With r²SCAN, we obtain for a (1 1 1) slab of GaNbSi [Cmcm] a workfunction of 4.26 eV. Calculations on AlGa<sub>2</sub>AsTe<sub>3</sub> [Cm] with r²SCAN yield an elastic shear modulus of 26 GPa and a Young modulus of 64 GPa. With r²SCAN, we obtain for a neutral Ca vacancy in Ca4PtGa3 [Amm2] a ΔM<sub>tot</sub> per vacancy of 0.00 μB. With r²SCAN, we obtain for Ba2SrTeO6 [Fm-3m] a volume of 15.9 Å3/atom. Calculations on thortveitite-type calcium pyroarsenate with r²SCAN yield a net spin moment of 0.00 μB per atom. Calculations on GaMn<sub>6</sub>V<sub>5</sub> [Immm] (NM calculation) with r²SCAN yield a volume of 11.7 Å3/atom. Calculations on Hf2AlC MAX phase [P63/mmc] with r²SCAN yield a volume of 16.5 Å3/atom. Calculations on ThNiAl [P-62m] with r²SCAN yield a ΔE<sub>f</sub> of -0.60 eV/atom. With r²SCAN+rVV10, we obtain for MnCaI<sub>4</sub> [C2/m] an elastic shear modulus of 9 GPa and a Young modulus of 23 GPa. Calculations on Nd4Pt3Ga16 [P4/mmm] with r²SCAN yield a ΔE<sub>f</sub> of -0.69 eV/atom. With r²SCANh, we obtain for CuCd2GaTe4 [I-4] a net spin moment of 0.00 μB per atom. Calculations on interstitial Al in ilmenite-type ZnGeO3 [R-3] with r²SCAN, against HSE06's band edges yield a distance of the deepest charge transition level from the closer band edge of 0.11 eV. With r²SCAN, against HSE06's band edges, we obtain for a P interstitial defect in ZrMg<sub>2</sub>O<sub>4</sub> [C2/m] a donor ionisation energy (E<sub>C</sub> − E<sub>D</sub>) of 1.86 eV, an acceptor ionization energy ΔE<sub>A</sub> from the valence band edge of 3.70 eV and a distance of the deepest charge transition level from the closer band edge of 2.61 eV. With r²SCAN, we obtain for a (1 0 0) slab of spinel Cr<sub>2</sub>CuTe<sub>4</sub> a H adsorption energy (r2SCAN) of 0.00 eV, a Cl adsorption energy (r2SCAN) of -0.40 eV and a r²SCAN adsorption energy difference ΔE_H* − ΔE_Cl* of 0.40 eV. With r²SCAN, we obtain for orthorhombic barium orthosilicate a single-particle level of the hole polaron measured from the VBM of 1.96 eV and a self-trapping energy E<sub>ST</sub> of a hole of 0.72 eV. With r²SCAN+rVV10, we obtain for In<sub>3</sub>Rh<sub>2</sub>Sc<sub>3</sub> [P-62m] a ΔE<sub>f</sub> of -0.76 eV/atom.